Calculated properties

When H⁻ production by DEA to gas-phase CHF2CF2CH2F with CHF2CF2CHF as the neutral fragment (parent molecule: 1,1,2,2,3-pentafluoropropane) is calculated with ωB97M-V//ωB97X-D3(BJ) (remark: not checked against measurements), the 0 K thermochemical limit for the reaction is 3.51 eV.